Calculated properties

r²SCAN gives a (100)-oriented surface of monoclinic ordered Cs0.6Rb0.4I (C2/m) (22.9 Å film) an E_surf of 0.23 J m-2. HSE predicts that a (100)-oriented surface of monoclinic PdAgF4 (C2/m) (3.6 Å film) (remark: doubtful: it includes the strain energy of another functional's geometry) has an E_surf of 0.07 J m-2. DFT-LDA gives a (101)-oriented surface of tetragonal Mg2Sc2Zr (I4/mmm) (9.5 Å film) (remark: doubtful: it includes the strain energy of another functional's geometry) an E_surf of 1.39 J m-2. DFT-LDA gives the (100) surface of SrBe2P2 (I4/mmm) (9.1 Å film) (remark: doubtful: it includes the strain energy of another functional's geometry) an E_surf of 1.21 J m-2. HSEsol gives the (11-20) surface of MgBe2P2 (P-3m1) (10.9 Å film) (remark: doubtful: it includes the strain energy of another functional's geometry) an E_surf of 1.02 J m-2. r2SCAN+SOC predicts that a (10-10)-oriented surface of hexagonal La3Pd2CuAl3 (P-62m) (6.3 Å film) (remark: doubtful: it includes the strain energy of another functional's geometry) has an E_surf of 1.13 J m-2. r²SCAN predicts that a (110)-oriented surface of tetragonal Ru2PtNiAl4 (P4/mmm) (6.4 Å film) has an E_surf of 2.02 J m-2. HSE predicts that a (101)-oriented surface of tetragonal Ta4FePt (P4/mcc) (3.9 Å film) (remark: doubtful: it includes the strain energy of another functional's geometry) has an E_surf of 2.76 J m-2. HSE predicts that a (110)-oriented surface of monoclinic La8Ag2Al (C2/m) (9.8 Å film) (remark: doubtful: it includes the strain energy of another functional's geometry) has an E_surf of 0.88 J m-2. PET-OMat-S (machine-learned potential) gives a (11-20)-oriented surface of trigonal NiCu3Al6 (P3m1) (8.2 Å film) an E_surf of 1.19 J m-2. r²SCAN gives a (100)-oriented surface of tetragonal Zr4CoNi (I422) (9.5 Å film) an E_surf of 1.93 J m-2. DFT-LDA gives a (10-10)-oriented surface of trigonal ScAgSe2 (P-3m1) (13.4 Å film) (remark: doubtful: it includes the strain energy of another functional's geometry) an E_surf of 0.73 J m-2. r2SCAN+SOC gives the (110) surface of AuAg8 (I4/mmm) (18.2 Å film) (remark: doubtful: it includes the strain energy of another functional's geometry) an E_surf of 1.04 J m-2. r²SCAN predicts that a (010)-oriented surface of orthorhombic Ca2Pt2Cd (Immm) (8.7 Å film) has an E_surf of 1.09 J m-2. HSE predicts that a (010)-oriented surface of monoclinic ordered MgGe0.5Si0.5O3 (P21/c) (10.1 Å film) has an E_surf of 1.39 J m-2. HSE gives a (010)-oriented surface of orthorhombic ZrMoN2 (Pnma) (4.5 Å film) (remark: doubtful: it includes the strain energy of another functional's geometry) an E_surf of 2.47 J m-2.